First-principles data

Calculations on C2F4 adsorbed on α-cristobalite SiO2(101) with 4.9 single silanols per nm² (coverage 0.61 per nm², reacted: C2HOF4 (with OH from the surface, on Si)) with HSE06-D3//r²SCAN+rVV10 (remark: the same calculation in r2SCAN+rVV10 missed its lab check; other products may be lower) yield a reactive adsorption energy relative to the gas-phase molecule (negative = exothermic) of -0.69 eV.
With RPBE-D3//r²SCAN+rVV10, we obtain for HCHO adsorption on Si(100)-2×1 with a single Cl on each atom of every dimer (coverage 0.85 per nm², reacted: its O on 1 Si, its C on 1 Si, inserted into a surface bond, and in the surface 1 Si-Si bond opened) (remark: not checked against measurements; other products may be lower) a reactive adsorption energy relative to the gas-phase molecule (negative = exothermic) of -0.63 eV.
Calculations on 2,2,6,6-tetramethyl-3,5-heptanedione (enol) adsorbed on hydroxylated monoclinic HfO2(-111), with 2.3 terminal OH and 2.3 bridging OH per nm² (coverage 0.57 per nm², reacted: split into C11H19O2 (on Hf) and H (on O), 1 O-H bond opened) with rev-vdW-DF2//r²SCAN+rVV10 (remark: not checked against measurements; other products may be lower) yield a reactive adsorption energy relative to the gas-phase molecule (negative = exothermic) of -1.63 eV.
Calculations on PCl<sub>3</sub> adsorbed on a bare anatase TiO<sub>2</sub>(101) slab (coverage 0.86 per nm², reacted: split into PCl2 (on O and Ti) and Cl (on Ti), 1 P-Cl bond opened) with RPBE-D3//r²SCAN+rVV10 (remark: not checked against measurements; other products may be lower) yield a reactive adsorption energy relative to the gas-phase molecule (negative = exothermic) of -1.38 eV.